With HSE06+SOC, we obtain for Al0.1875Ga0.8125As/Ge on GaAs(110) a hole barrier from the first layer into the second of -0.722 eV, a calculated first layer's gap of 1.534 eV and a calculated second layer's gap of 0.711 eV.
With r²SCAN+rVV10 with HSE06 band edges, we obtain for the monoclinic TaON(11-1)/cubic RbCl(100) heterointerface a valence offset (film less substrate) of 1.18 eV and a conduction offset (film less substrate) of -2.03 eV.